DFT results

Cr3Au5 [Cmmm] was studied in r2SCAN (remark: not the ground state), where its magnetic moment per atom equals 1.60 μB/atom.
Al4GaY2Si [Amm2, #38] (-1.5% biaxial strain in the (001) plane) was studied in r2SCAN, where its mean atomic volume equals 18.8 A^3/atom.
Within rSCAN, ordered GeSe0.75Te0.25 [Pm, #6] (+0.8% uniaxial strain along [010]) is found to have a conduction-band effective mass of 0.28 m0.
CdSnSi2O7 [C2] was studied in HSE06, where its onset energy of strong light absorption (abs. coeff. 10/μm) equals 6.402 eV, its reflectance R at λ = 589 nm equals 6.820 %, its n(589 nm) equals 1.707, its k at 589 nm equals 0.000, its n(193 nm) equals 1.998 and its k at 193 nm equals 0.155.
Within OFR2, IrRuVSi3 [Pmm2, #25] is found to have an electronic DOS in a window of about ±0.2 eV centered on the Fermi energy of 0.609 states/eV per atom.
Within LDA (VWN), GaPdRhMn [F-43m, #216] is found to have an electronic DOS in a window of about ±0.2 eV centered on the Fermi energy of 0.591 states/eV per atom, an average band velocity magnitude at EF of 4.064 10⁵ m/s, a spin polarization ratio near the Fermi energy of -29.60 % and a maximum spin magnetic moment on a single atom of 3.676 Bohr magnetons.
GaAs5 [Cc, #9] (at 6 GPa) was studied in rev-vdW-DF2, where its mean atomic volume equals 19.2 A^3/atom.
CdAsI [P21/m, #11] was studied in LDA, where its electronic DOS in a window of about ±0.2 eV centered on the Fermi energy equals 0.191 states/eV per atom.